hexagonal Re3Se2Te4 in No. 187 by HSEsol → magnetization M 0.23 Bohr magnetons per atom
rhombohedral gadolinium aluminum hydride (GdAlH6) in No. 166 by SevenNet-l3i5 (machine-learned potential) → min. optical phonon freq. at Γ (imag. as negative) -275.0 cm-1
PtPdSi2 in Pmc21 by DFT-PBEsol → volume per atom 14.7 Å^3/atom
paraelectric Al2BaO4, +2.4% biaxial strain in the (0001) plane by DFT-PBEsol → conduction-band effective mass 0.42 m₀